Simulation summary

monoclinic ordered Sc0.5In0.25Al0.25N (Cm, #8), at 10 GPa / PBE / static dielectric constant: 36.7
fergusonite YNbO4 (C2/c), +1.5% uniaxial strain along [001] / PBEsol / static dielectric constant: 21.2
willemite-II trisilicon tetranitride, +3% biaxial strain in the (001) plane, other dimensions held / PBE / static dielectric constant: 9.7 [measured: unstrained Si3N4 (amorphous): static permittivity 7 (low-frequency)]
hexagonal InGaO3 (P63/mmc, #194), +3% uniaxial strain along [0001], other dimensions held / PBEsol / static dielectric constant: 13.9
fluorite-type MgF2 (Fm-3m) / r2SCAN / static dielectric constant: 9.6 [measured: MgF2 (phase not stated): static permittivity 5.5 (radar frequency)]
tetragonal ZrOS (P4/nmm), -1.5% biaxial strain in the (001) plane / PBE (remark: doubtful) / static dielectric constant: 22.0
anhydrite (anhydrous calcium sulfate) (Cmcm, #63), -0.5% biaxial strain in the (100) plane / PBEsol / static dielectric constant: 7.0 [measured: unstrained CaSO4 (Cmcm): static permittivity 5.6]
scheelite-type NaO4I (I41/a) / PBE / static dielectric constant: 9.3 [measured: static permittivity 6.3 (scheelite structure, polycrystal, 298 K)]
B1 caesium bromide, at 1 GPa / PBE / static dielectric constant: 5.2 [measured: CsBr (Pm-3m) at ambient pressure: static permittivity 6.67]
zinc-blende ZnS (F-43m, #216), +0.8% biaxial strain in the (001) plane / PBEsol / static dielectric constant: 9.1 [measured: unstrained ZnS (sphalerite, F-43m): static permittivity 8.3 (mineral)]
rhombohedral ordered Na0.5Li0.5Cl0.5Br0.5 (R3m, #160), at 0.5 GPa / PBE / static dielectric constant: 11.0
β-NaFeO2-type lithium selenoindate, -3% biaxial strain in the (010) plane, other dimensions held / PBEsol / static dielectric constant: 8.7 [measured: unstrained LiInSe2 (orthorhombic, Pna21): static permittivity 8.5]
cubic NaI (sodium iodide) (Fm-3m, #225) / PBEsol / static dielectric constant: 7.3 [measured: static permittivity 7.26 (NaCl type, infrared reflectivity oscillator fit)]
wurtzite aluminium arsenide (P63mc, #186) / PBE / static dielectric constant: 11.5 [measured: AlAs (zincblende, F-43m): static permittivity 10.1 (298 K)]
monoclinic HfSiN2O (P21, #4), on the lattice of GeSiN2O / PBE / static dielectric constant: 8.1
ScAlN2 (R-3m), on the lattice of InAlN2 / PBEsol / static dielectric constant: 42.5
hexagonal ZrSiC2 (P63mc, #186) / r2SCAN / static dielectric constant: 17.7
SnGeSi2O8 (Immm), at 3 GPa / PBEsol / static dielectric constant: 13.5
trigonal Al2ScN3 (P3m1, #156), +3% uniaxial strain along [1-100] / PBEsol / static dielectric constant: 11.1
chalcopyrite magnesium silicon arsenide (I-42d, #122) / PBE (remark: doubtful) / static dielectric constant: 12.5
orthorhombic calcium dichloride (Pnnm, #58), +2% biaxial strain in the (100) plane / PBEsol / static dielectric constant: 7.2 [measured: unstrained CaCl2 (deformed rutile, Pnnm): static permittivity 10.5]
trigonal PbMgSSe (P3m1, #156) / PBE (remark: doubtful) / static dielectric constant: 44.2
B3 aluminum monophosphide, +1.5% uniaxial strain along [001] / PBE / static dielectric constant: 10.5 [measured: unstrained AlP (zincblende, F-43m): static permittivity 9.8]
ZrO2 (P42/nmc), +2% biaxial strain in the (110) plane / PBEsol / static dielectric constant: 85.3 [measured: unstrained ZrO2 (tetragonal, P42/nmc): static permittivity 26 (ceramic, 298 K, at 100 kHz)]
orthorhombic ordered W0.5Mo0.5O3 (Cmm2, #35) / PBE (remark: doubtful) / static dielectric constant: 19.6
Sn4Se5S3 (Cm), +4.5% uniaxial strain along [001] / PBE+D3(BJ) (remark: doubtful) / static dielectric constant: 17.2
trigonal LaYO3 (lanthanum yttriate) (P3m1, #156) / PBE / static dielectric constant: 24.3 [measured: LaYO3 (Pnma): static permittivity 29 (film, La2O3 and Y2O3 combined 1:1)]
tetragonal Ba2PbO4 (barium orthoplumbate) (I4/mmm, #139), on the lattice of Ba2SnO4 / PBE / static dielectric constant: 21.7
ScAl3O6 (P-3m1), at 8 GPa / PBE / static dielectric constant: 13.8
HfGeO4 (I-4m2) / AM05 / static dielectric constant: 11.6
tetragonal ordered AlAs0.5P0.5 (P-4m2, #115), -1% uniaxial strain along [110] / PBE / static dielectric constant: 10.9
orthorhombic Cd2ZnS2Se (Imm2, #44) / PBEsol (remark: doubtful) / static dielectric constant: 10.2